Calculated properties

r2SCAN+rVV10 gives the reaction Si-H + H2 → Si-H + H2 of one molecule with one Si-H bond in amorphous Si46N32C26H28 (SiCN:H, [H] = 21 at.%) (at a representative 1.49 Å Si–H bond, with the attacked Si coordinated by 1 H, 2 N and 1 C, and the leaving H by 1 Si) (remark: the glass is a bond-switching model; this glass's gap and easiest reactions may be those of defects; an exchange, so it measures only a rearrangement of the glass) a zero-point contribution to the reaction energy (referenced to the isolated molecule and the empty glass, by-product in the gas phase) of 0.00 eV.

r²SCAN predicts that a Ga atom (bonded to 4 O at 1.79 to 1.91 Å) (the higher in coupling of 2 such) in non-crystalline In-Ga oxide of metal composition In:Ga = 1:5 (defect-free, melt-quenched sample 4) (remark: such values missed their lab check; a learned potential made the glass) has a C_Q(⁷¹Ga) of 28.1 MHz and an EFG asymmetry parameter η of 0.63.

PBEsol on HSE06 geometries gives an O vacancy (charge 0; 4.8 Å into the amorphous SiO2 from the interface; nearest its centre are Si at 1.2 Å, Si at 1.4 Å and O at 2.1 Å) in a stack of all-amorphous Al2O3-on-SiO2 stack (remark: atoms' shifts narrowly missed their lab check; one small model of the interface) a defect-induced initial-state Si 2p CLS of a single atom at 3.6 Å from the centre of the defect of 0.02 eV, a defect-induced chemical shift of the silicon 2p binding energy (initial state, one atom, lower-valued of 2 environments at 3.7 Å from the defect centre) of 0.03 eV, a change in Si 2p binding energy on introducing the defect (initial-state model, single atom, higher in value of 2 kinds of site 3.7 Å from the defect centre) of 0.12 eV, a defect-induced initial-state Si 2p CLS of a single atom at 3.8 Å from the centre of the defect of 0.01 eV, a defect-induced initial-state O 1s CLS of a single atom at 3.8 Å from the centre of the defect of -0.07 eV and a defect-induced initial-state Si 2p CLS of a single atom at 3.9 Å from the centre of the defect of 0.01 eV.

HSE predicts that Sn replacing P in zinc-blende gallium(III) phosphide (F-43m, #216) (charge +1, spin 1, about C3v symmetry, nucleus: P with 4 Ga at 2.32 to 2.37 Å, 3.99 Å from the atom with the most spin, mean of 3 alike) (remark: the ground state is unsure; the isotropic part lacks core polarization) has a smallest-magnitude principal value of the ³¹P hyperfine tensor of -1.36 MHz, a ³¹P A-tensor principal component of second-largest magnitude of -3.38 MHz and a largest-magnitude eigenvalue of A(³¹P) of 13.3 MHz.

r2SCAN+rVV10 predicts that the reaction Si-H* + SiH3(NiPr2) → Si-SiH3* + HNiPr2 (ligand exchange on a hydrogen-ended surface) on Si(110), with one H on each top Si atom (1.25 nm² cell) has a ΔE_ZPE of the intrinsic activation barrier (adsorbed state → TS) of 0.11 eV, a ΔZPE of the transition state relative to the separated reactants of 0.12 eV, a zero-point energy correction to the adsorption energy before reaction of 0.01 eV and a change in zero-point energy from the separated reactants to the separated products of 0.08 eV.

rev-vdW-DF2//r2SCAN+rVV10 gives the reaction Mg* + TaF5(g) → [1 Ta in Mg's place, with 3 F adsorbed]* + MgF2(g) at a top Mg atom (originally bonded to 5 O) on bare MgO(100) (1.41 nm² cell) (remark: not checked against measurements) a calculated reaction energy of the conversion reaction of 0.18 eV.

CCSD(T)//PBE0-D3(BJ) gives the gas-phase reaction Fe(CO)3 → Fe(CO)2 + CO (remark: a large T1 diagnostic; the program warned about an electronic state) a bond-breaking enthalpy at 298 K of 121.8 kJ/mol.

transition-state theory on PBEsol predicts that an adsorbed Au monomer at a type-B step (triangular microfacet) on Rh(111) (remark: the same calculation in r2SCAN+rVV10 missed its lab check on barriers) has a k_hop,down per path (T = 25 °C) of 56000 s⁻¹, a k_hop,down per path (T = 100 °C) of 1.7e+06 s⁻¹, a k_hop,down per path (T = 250 °C) of 7.9e+07 s⁻¹ and a k_hop,down per path (T = 400 °C) of 6.8e+08 s⁻¹.